Computed values

rhombohedral ordered Sc2Sn0.25Ge0.75Se (space group R-3m)
functional: r2SCAN-L
electronic density of states near the Fermi level (within about 0.4 eV): 0.277 states/eV per atom

cubic PdCu4Sb (space group F-43m), neutral Pd on the Sb site, 24 atoms per supercell
functional: PBEsol
electronic density of states near the Fermi level (within about 0.4 eV): 0.418 states/eV per atom

monoclinic Ta2Mo4C3 (space group C2/m)
functional: PBEsol
electronic density of states near the Fermi level (within about 0.4 eV): 0.439 states/eV per atom

Ti2VO6 (space group Pnnm)
functional: PBEsol
electronic density of states near the Fermi level (within about 0.4 eV): 0.383 states/eV per atom
electron spin polarization in an energy window around E_F: 81.51 %
largest on-site spin moment: 0.703 μB

hexagonal Sc5Si3 (space group P6_3/mcm)
functional: r2SCAN+SOC
electronic density of states near the Fermi level (within about 0.4 eV): 0.603 states/eV per atom

triclinic PdAu7Ag4 (space group P-1), neutral vacancy on the Au sublattice (site 2 of 4), 24 atoms per supercell
functional: SOGGA
electronic density of states near the Fermi level (within about 0.4 eV): 0.303 states/eV per atom

La2Ni2SbP (space group P-6m2), Au substituting for Ni (next to 3 Sb), 1 in 8
functional: WC
electronic density of states near the Fermi level (within about 0.4 eV): 0.636 states/eV per atom

cubic Sc2IrAl (space group Fm-3m)
functional: HSE06
electronic density of states near the Fermi level (within about 0.4 eV): 0.268 states/eV per atom

tetragonal Sr2Au3Zn4Sn (space group P-4m2), Ba incorporated on the Sr sublattice, 12.5% Ba doping
functional: r2SCAN+D3(BJ)-ATM
electronic density of states near the Fermi level (within about 0.4 eV): 0.421 states/eV per atom

hexagonal ordered Ti2CGe0.5Sn0.5 (space group P-6m2), In incorporated on the Sn sublattice, substituted fraction x = 1/4
functional: optB86b-vdW
electronic density of states near the Fermi level (within about 0.4 eV): 0.439 states/eV per atom

trigonal Zr2TiMo3N6 (space group P312), neutral vacancy on the Mo sublattice (site 1 of 3), 36 atoms per supercell
functional: r2SCAN+D3(BJ)
electronic density of states near the Fermi level (within about 0.4 eV): 0.308 states/eV per atom

orthorhombic Cr4Cu2CN (space group Pmm2)
functional: LDA
remark: doubtful: the average over energy may be far from the value at the Fermi level itself, and can even change the other way
electronic density of states near the Fermi level (within about 0.4 eV): 0.853 states/eV per atom